Crystal	Space group	System	Functional	Remark	Result
gas-phase dissociative electron attachment e⁻ + SiMe2Ph → SiMePh⁻ + CH3	-	-	CCSD(T)//ωB97X-D3(BJ)	not checked against measurements	thermochemical threshold energy at 0 K 1.73 eV
pristine hexagonal-phase La2O3(0001) slab after HCl adsorption at 11.6 per nm²	-	1.20 nm² supercell	r2SCAN+rVV10	a rebuilt layer, which a real surface needn't reach; from a provisional projection	mean ICOHP of the intact back bonds to O before the modification (surface La bonded to 2 Cl of the added atoms) -3.48 eV; mean ICOHP of the intact back bonds to O after the modification (surface La bonded to 2 Cl of the added atoms) -3.90 eV
t-ZrO2 (101) slab in vacuum (P42/nmc, 6 cation layers)	-	Miller indices on a 3.6 × 3.6 × 5.2 Å lattice, 2 H2O on both surfaces, 2 La dopant(s) on Zr sites + 1 O vacancy per 45 Å², dopants in the central layers of the film	LDA on r2SCAN+rVV10 geometries	not checked against measurements	solution energy (taking up hexagonal La2O3 and giving off monoclinic ZrO2) 0.014 eV per La
HCO on the (0001) surface of ruthenium precovered with 5.9 CH3 species per nm²	-	supercell area of 1.02 nm²	RPBE//rev-vdW-DF2	the same calculation in rev-vdW-DF2 missed its lab check on clean surfaces; an adsorbed state may be short-lived	formation energy (against CH4(g), H2O(g) and H2(g)) 1.85 eV; change in adsorption energy from the clean surface (positive if weaker) -0.03 eV
Si0.5Ge0.5 grown pseudomorphically on Si(001)	-	Si atom (bonded to 2 Si at 2.34 to 2.42 Å and 1 Ge at 2.42 Å; 2.0 Å from the defect's centre; 6.4 Å into the Si0.5Ge0.5 from the interface) at a Si vacancy (charge -2; 7.7 Å into the Si0.5Ge0.5 from the interface) in a stack	PBEsol ΔSCF on HSE06 geometries	atoms' shifts narrowly missed their lab check; one small model of the interface; not converged with the cell's size; the frozen core made Si's shifts 12% too large in test molecules	core-level Si 2p binding-energy shift (relative to the same atom without the defect) -0.80 eV; initial-state part of the Si 2p shift (relative to the same atom without the defect) -0.40 eV; final-state (screening) part of the Si 2p shift (relative to the same atom without the defect) -0.40 eV
hexagonal 2H-MoTe2 (P63/mmc) with Mo sites 2% occupied by Nb (2.6×10²⁰ dopants/cm³)	-	layered bulk crystal, periodic neutral dopants, pristine r2SCAN+rVV10 cell, no SOC	LAK on r2SCAN+rVV10 geometries	not checked against measurements	dopant scattering potential for holes (rms matrix element times cell volume, between states 1.08 Å⁻¹ apart and 0.10 eV from the band edge) 23 eV Å³
Si	#227	Cd replacing Si at a full screw dislocation, Burgers vector 1/2⟨110⟩, line along ⟨110⟩, core structure: glide set, reconstructed with a double period, one defect per 15.4 Å of line	DFT (r2SCAN)	this method missed its lab check	binding energy to the dislocation (positive if they attract, Fermi level at mid-gap, charge 0 at the core and -1 in the bulk) 1.30 eV; binding energy to the dislocation (positive if they attract, charge 0) 1.38 eV; binding energy to the dislocation (positive if they attract, charge -1) 1.13 eV
added La atom in a-Ta3N5	-	defect charge +3, energetically preferred site of each cell, arithmetic mean over cells	DFT (r2SCAN)	a learned potential made the glass	Bader charge of La 2.05 e; net spin moment 0.0 μB